First-principles data

## O vacancy near the interface of amorphous HfO<sub>2</sub> on monolayer WSe<sub>2</sub>, d = 4.2 Å from interface 2 into a-HfO<sub>2</sub>, local coordination 3 × Hf
r2SCAN+rVV10 results
remark: one site in one model; a metastable level in HSE06; not converged with the cell's size; the same calculation in HSE06 missed its lab check
ε(+1/0) − E<sub>VBM</sub> (monolayer WSe<sub>2</sub>): 1.19 eV